Computed values

Crystal	Symmetry	Functional	Remark	Result
GaIn₂Ag₃O₆	C2/m	r²SCAN	-	K_0 136 GPa
AsP3O4F4	P1	LDA	doubtful: it includes the strain energy of another functional's geometry	E_f -2.06 eV/atom